Task: estimate the r2SCAN+D3(BJ) result for a neutral Hf vacancy (4-fold site) in Hf3ZrS5Te3 (Pm) (24-atom cell, from the pure elements).
Answer: defect formation energy 5.9 eV